First-principles data

Formula	Case	Functional	Remark	C-Zn distance at the transition state (a bond that the reaction forms) [Å]	Sn-F distance at the transition state (a bond that the reaction forms) [Å]	Sn-C distance at the transition state (a bond that the reaction breaks) [Å]	F-Zn distance at the transition state (a bond that the reaction breaks) [Å]	Lower bound on the transition state's imaginary frequency [cm-1]
fluorinated wurtzite ZnO(10-10) with 11.9 F/nm²	ligand transfer F* + Sn(CH3)4 → CH3* + SnF(CH3)3, which hands CH3 to a top Zn atom (originally bonded to 4 F and 1 O), periodic surface cell, 1.34 nm² in area	r2SCAN+rVV10	the surface is metastable, as it has a lower form	2.04	2.36	2.77	2.23	80